Calculated properties

GaInSr₂S₅ in Cmc2₁, at a temperature of 300 K; r2SCAN; median free path of the heat carriers 13 nm; median group velocity vg of the heat carriers 2.2 km/s; median phonon lifetime (heat-carrying modes) 5.6 ps
Cr₈Fe₃MgO₁₆ in P4̄m2, at a temperature of 300 K; r2SCAN+U; median free path of the heat carriers 160 nm; median group velocity vg of the heat carriers 3.9 km/s; median phonon lifetime (heat-carrying modes) 40 ps
potassium trivanadate in P2₁/m, at a temperature of 300 K; r2SCAN; median free path of the heat carriers 9.6 nm; median group velocity vg of the heat carriers 2.7 km/s; median phonon lifetime (heat-carrying modes) 3.5 ps
Ca4Bi2O9 in P-3c1, at 300 K; r2SCAN; median free path of the heat carriers 73 nm; median group velocity vg of the heat carriers 2.8 km/s; median phonon lifetime (heat-carrying modes) 24 ps
SrCa2Te3 in Immm, at 300 K; r2SCAN+rVV10; median free path of the heat carriers 42 nm; median group velocity vg of the heat carriers 1.9 km/s; median phonon lifetime (heat-carrying modes) 19 ps
wurtzite AlSb in P63mc, at 600 K; r2SCAN+rVV10; median free path of the heat carriers 110 nm; median group velocity vg of the heat carriers 2.4 km/s; median phonon lifetime (heat-carrying modes) 36 ps
Sr₆YMnB₆O₁₈ in P1̄, at a temperature of 600 K; r2SCAN+U; median free path of the heat carriers 11 nm; median group velocity vg of the heat carriers 2.9 km/s; median phonon lifetime (heat-carrying modes) 2.3 ps
SnCdK₂ in Cmcm, at a temperature of 300 K; r2SCAN; median free path of the heat carriers 13 nm; median group velocity vg of the heat carriers 1.4 km/s; median phonon lifetime (heat-carrying modes) 7.7 ps
CrMg₂N₃ in Cmc2₁, at a temperature of 600 K; r2SCAN; median free path of the heat carriers 33 nm; median group velocity vg of the heat carriers 4.5 km/s; median phonon lifetime (heat-carrying modes) 6.0 ps
NbLuSr₂O₆ in P2₁/c, at a temperature of 300 K; r2SCAN; median free path of the heat carriers 19 nm; median group velocity vg of the heat carriers 2.8 km/s; median phonon lifetime (heat-carrying modes) 7.1 ps
A15 Cr₃Ge, at a temperature of 300 K; r2SCAN; median free path of the heat carriers 26 nm; median group velocity vg of the heat carriers 2.8 km/s; median phonon lifetime (heat-carrying modes) 9.2 ps
RbSm3F10 in Fm-3m, at 600 K; r2SCAN; median free path of the heat carriers 22 nm; median group velocity vg of the heat carriers 2.4 km/s; median phonon lifetime (heat-carrying modes) 5.5 ps